Calculated properties

Calculations on dissolved Ru in W2C (P-31m) (rich limits set by the pure elements or spontaneous vacancies, ignoring other compounds) with DFT (r2SCAN) (remark: this method missed its lab check) yield an equilibrium activation energy for diffusion by the W vacancy mechanism, relative to its most stable site (W-rich limit) of 4.02 eV and an equilibrium activation energy Q for diffusion via W vacancies in the C-rich limit, measured from its lowest-energy site of 3.98 eV.